Simulation summary

Q: What does DFT (PBEsol) give for SbNiO3 [Pnma] (remark: not the ground state; doubtful)?
A: The energy of formation is -1.05 eV per atom.

Task: estimate the MACE-MPA-0 (machine-learned potential) result for Na2TaBiO6 [R3].
Answer: shear modulus (Hill average) 53.87 GPa, Young's modulus (Hill average) 139.6 GPa, elastic constant C11 209.9 GPa, elastic constant C12 60.30 GPa, elastic constant C13 75.16 GPa and elastic constant C33 182.7 GPa